ZrTiMoN$_3$ (#149) by DFT-PBEsol => lowest zone-centre optic mode frequency (negative when imaginary) 158.0 1/cm, e-ph resistivity at 300 K (I ∥ ab) 38.11 μΩ-cm, c-axis ρ$_e$-ph at 300 K 51.20 μΩ-cm, e-ph coupling constant 0.406, conduction-electron mean free path at 300 K 4.294 nm